DFT results

Task: estimate the rev-vdW-DF2 result for the reaction CH3CHCH2* → CH3CCH2* + H* on Al-terminated Ni2Al3(10-11).
Answer: C-H distance in the transition state (breaking bond) 1.93 Å, magnitude of the transition state's imaginary frequency (rigid slab) 599 cm-1, net Bader charge on the adsorbate in the transition state -1.57 e and zero-point correction to the forward barrier -0.18 eV

Q: What does HSE06 give for oxygen interstitial close to the amorphous HfO2/amorphous InGaZnO4 interface (1.1 Å into the amorphous HfO2 from interface 2, bonded to 1 Hf + 1 O + 1 Zn at charge +2, bonded to 3 Hf at charge -2) (remark: one site in one model; one charge is only metastable; this method missed its lab check)?
A: The transition level above valence band of amorphous InGaZnO4 (0/-1) is 2.92 eV, the transition level below conduction band of amorphous InGaZnO4 (0/-1) is -0.29 eV, the transition level above valence band of amorphous HfO2 (0/-1) is 2.42 eV and the transition level below conduction band of amorphous HfO2 (0/-1) is 3.14 eV.

Q: What does harmonic transition-state theory on RPBE//rev-vdW-DF2 give for the surface step Si3H8(ads) → SiH3SiH2(ads) + SiH3(ads) on RuSi(110) (CsCl type, Ru/Si termination) with 14.4 preadsorbed Si per nm² (in-plane cell area 0.97 nm²)?
A: The log10 of the reaction probability per collision from the gas (300 °C) is -19.3.

Q: What does HSE06 give for the vacancy-P pair (Vac_Ge–P_Ge) in zinc-blende SiGe (No. 216) (ordered alloy, total magnetic moment 1 μB for q = 0 and 0 μB for q = -1) (remark: the same atoms are lower as another defect; it has rearranged away from the named sites)?
A: The mass-weighted displacement ΔQ between the charge states (0/-1) is 6.77 amu^½ Å and the largest displacement of an atom between the charge states (0/-1) is 0.68 Å.